Calculated properties

* Tb$_4$IrAg [F$\bar{4}$3m, #216], gap: HSE06, wavelength: 193, period: 40, width: 12, height: 150: Meep, on r²SCAN 193 nm extinction ratio as a wire-grid polarizer 24.7 dB, WGP transmittance at 193 nm 44 %
* Ba3RhZn2 [Cmcm]: Meep, on r²SCAN 193 nm extinction ratio as a wire-grid polarizer 5.2 dB, WGP transmittance at 193 nm 18 %
* K$_4$BeAs$_2$ [R$\bar{3}$m, #166], gap: HSE06, wavelength: 193, period: 100, width: 30, height: 150: Meep, on r²SCAN+rVV10 with the gap of HSE06 193 nm extinction ratio as a wire-grid polarizer 10.3 dB, WGP transmittance at 193 nm 23 %
* Mn$_2$V$_3$O$_8$ [C2/m, #12]: Meep, on r²SCAN+U with the gap of HSE06 193 nm extinction ratio as a wire-grid polarizer 33.9 dB, WGP transmittance at 193 nm 29 %
* Gd$_2$SiI$_2$ [P$\bar{3}$m1, #164], gap: HSE06, wavelength: 193, period: 100, width: 30, height: 150: an index that was given by hand (remark: with an index that was given by hand) 193 nm extinction ratio as a wire-grid polarizer 28.3 dB, WGP transmittance at 193 nm 33 %, film refractive index at 193 nm 2.89, film extinction coefficient at 193 nm 2.67
* HfNb5 [Cmmm]: Meep, on r²SCAN 193 nm extinction ratio as a wire-grid polarizer 14.9 dB, WGP transmittance at 193 nm 35 %
* Sc$_2$GeTe$_4$ [C2/m, #12], gap: G0W0, wavelength: 193, period: 100, width: 30, height: 150: Meep, on r²SCAN with the gap of G0W0 from r²SCAN 193 nm extinction ratio as a wire-grid polarizer 12.8 dB, WGP transmittance at 193 nm 26 %
* La$_9$Pb$_3$C$_2$ [P$\bar{3}$m1, #164]: Meep, on r²SCAN 193 nm extinction ratio as a wire-grid polarizer 6.0 dB, WGP transmittance at 193 nm 25 %